Simulation summary

Task: estimate the harmonic transition-state theory on rev-vdW-DF2 result for the reaction CH3CH2OH* → CH2CH2OH* + H* on Ru(0001) precovered with 5.9 Cl per nm² (1.02 nm² cell) (remark: this method missed its lab check on clean surfaces' barriers; the barrier may be too high, as the path starts above the reactants' lowest state; any barrier to entering the layer is left out).
Answer: log10 of the reactive uptake coefficient at 300 °C, excluding site blocking by the layer -2.9

Q: What does harmonic transition-state theory on rev-vdW-DF2 give for the reaction Si2H6* → 2 SiH3* on Rh(111) precovered with 2.5 Me-amd per nm² (1.57 nm² cell, Me-amd: N,N'-dimethylacetamidinate) (remark: this method missed its lab check on clean surfaces' barriers; the path may rise further; only an estimate, as no saddle converged; further bonds break past the saddle)?
A: The log10 of the reactive uptake coefficient at 300 °C, excluding site blocking by the layer is -1.7.

Task: estimate the harmonic transition-state theory on rev-vdW-DF2 result for the elementary step HI* + * → H* + I* on Ir(111) with 5.8 I/nm² pre-adsorbed (1.03 nm² cell) (remark: this method missed its lab check on clean surfaces' barriers; any barrier to entering the layer is left out).
Answer: log10 of the reactive uptake coefficient at 300 °C, excluding site blocking by the layer 0.0

Task: estimate the harmonic transition-state theory on RPBE//rev-vdW-DF2 result for the reaction Mo(PhEt)2* → Mo(PhEt)* + PhEt* on Mo(110) precovered with 1.1 PhEt per nm² (1.75 nm² cell, PhEt: ethylbenzene) (remark: any barrier to entering the layer is left out; only an estimate, as no saddle converged; may be too fast, as any rise to the separated fragments isn't counted).
Answer: log10 of the reactive uptake coefficient at 300 °C, excluding site blocking by the layer -23.7